C on Si's site next to Te on Si's site in diamond cubic Si (space group Fd-3m) (charge 0, C3v symmetry, local vibrational mode: the only one, 2-fold degenerate) was studied in r²SCAN, where its harmonic vibrational frequency equals 775 cm-1, its harmonic mode frequency ω (64-site supercell, Brillouin zone sampled at one point) equals 796 cm-1 and its harmonic LVM frequency (defect carbon as ¹³C instead of ¹²C) equals 751 cm-1.
The band of the torsion of CH3 bonded to C (one mode per cell) at the reacting site after the step O-H* + Mo(NtBu)2(NMe2)2 → O-Mo(NtBu)2(NMe2)* + HNMe2 on α-cristobalite SiO2(101) with 4.9 single silanols per nm² (1.6 nm² cell) was studied in GGA-PBEsol (remark: such values missed their lab check in r2SCAN+rVV10; the product may have lower forms), where its harmonic frequency equals 272 cm-1.
The band of the bend of OH bonded to two Hf (the higher in wavenumber of 2 such; 4 modes per cell) on aminated monoclinic HfO2(001), with 3.8 bridging NH2 and 3.8 bridging OH per nm² (lateral cell size 1.1 nm²) was studied in r2SCAN+rVV10 (remark: such values missed their lab check in r2SCAN+rVV10), where its intensity-weighted band center in the harmonic approximation equals 1215 cm-1 and its harmonic frequency ω of the deuterated analog (D for H) equals 876 cm-1.
A P–C defect pair (PSi–CSi) in beta-Si3N4 (space group P63/m) (charge -3, C1 symmetry, local vibrational mode: the 2nd highest of 5 found about its light atoms, in a phonon gap) was studied in PBEsol at r2SCAN's lattice (remark: its lab check passed, but had no case like this; the defect has a further local mode, which wasn't calculated; further local modes may be missing), where its harmonic vibrational frequency equals 807 cm-1.
A H–Cl defect pair (H_{i}–Cl_{O}) in alpha-Al2O3 (space group R-3c) (charge 0, C1 symmetry, local vibrational mode: the 2nd highest of 3, a bend or wag of H across its bonds to Al and Al) was studied in PBEsol at r2SCAN's lattice, where its harmonic mode frequency ω (80-site supercell, Brillouin zone sampled at one point) equals 1264 cm-1.
Mg on Si's site next to interstitial O in 4H-SiC (space group P63mc) (4H polytype, charge 0, Cs symmetry, local vibrational mode: the only one, mainly a stretch of C-O) was studied in PBEsol at r2SCAN's lattice, where its harmonic vibrational frequency equals 1295 cm-1.
Interstitial N in monoclinic ZrO2 (space group P21/c) (charge +3, C1 symmetry, local vibrational mode: the 3rd highest of 3) was studied in HSE06 at r2SCAN's lattice (remark: its lab check passed, but had no case like this), where its harmonic vibrational frequency equals 911 cm-1.
The band of the symmetric Si-H stretch of SiH3 bonded to Ge (one mode per cell) at the reacting site after the step SiH4(g) → SiH3* + H* (at two bonded surface atoms (bare Ge and bare Ge)) on otherwise H-saturated Ge(110) surface (lateral cell size 1.4 nm²) was studied in GGA-PBEsol (remark: the product may have lower forms), where its harmonic frequency equals 2121 cm-1.